First-principles data

compound; symmetry; theory; high-frequency dielectric constant; RI; Δn; reflectance R (hν < E_g); clamped-ion polarisability [Å³ per formula unit]; measured
orthorhombic aluminum oxide; Pna21; DFT-HSE06; 3.00; 1.73; 0.011; 0.072; 4.29; "Al2O3 (R-3c): electronic permittivity 3.1 (single crystal, 300 K); Al2O3 (corundum, R-3c): size of the birefringence 0.008 (single crystal, visible); Al2O3 (phase not stated): refractive index 1.768 (wavelength and polarisation not clearly stated)"